According to r2SCAN, antiperovskite Na$_3$OCl has an O 2p electron count per atom (filled states) of 5.4, an occupied O 2p band center relative to the valence band maximum of -0.28 eV, a Cl 3p electron count per atom (filled states) of 5.7 and an occupied Cl 3p band center relative to the valence band maximum of -3.39 eV.